With rev-vdW-DF2, we obtain for GeMg4O8Si [P3m1, #156] (+1.6% uniaxial strain along [0001]) a me* of 0.40 m_e.
With PBEsol, we obtain for scandium arsenate [I41/a, #88] a me* of 0.83 m_e.